| Compound | Symmetry | Case | Functional | Remark | κ$_L$ [W/(m K)] | Lattice thermal conductivity without isotope scattering [W/(m K)] | Lattice thermal conductivity of a polycrystal with 100 nm grains [W/(m K)] | Thermal diffusivity of the lattice [mm²/s] | Isochoric volumetric heat capacity [MJ/(m³ K)] | Heat-capacity-weighted mean anharmonic linewidth relative to frequency (%) |
|---|---|---|---|---|---|---|---|---|---|---|
| CrCuMnS$_4$ | Imma | at 300 K | r²SCAN | metallic, and in good metals electrons carry most of the heat; the lattice part leaves out scattering by electrons, so may be too high | 15 | 15 | 6.1 | 6.8 | 2.16 | 0.98 |